DFT results

Task: estimate the HSE06 result for O-site F adjacent to Hf-site In in m-HfO2 (charge -1, spin 1/2, on the O site with 3 Hf at a mean 2.08 Å, about C1 symmetry, nucleus: O with 3 Hf at 2.11 to 2.20 Å and 1 In at 2.29 Å, 2.29 Å from the atom with the most spin) (remark: this charge is never the stable one).
Answer: N_p↑ − N_p↓ in the atom's PAW sphere 0.013 electrons